Computed values

r2SCAN+rVV10 gives oxygen-deficient antipolar Pbca HfO2 with cation fractions of 6.25% Gd and 3.12% Si compensated by vacancies at 1.56% of the oxygen positions (unstressed, disorder represented by a single Hf29Gd2SiO63 quasirandom cell) an effective coordination number of Gd of 6.8, a mean bond length of Gd of 2.298 Å, an effective coordination number of Hf of 6.7, a mean bond length of Hf of 2.128 Å, an effective coordination number of Si of 4.0 and a mean bond length of Si of 1.687 Å.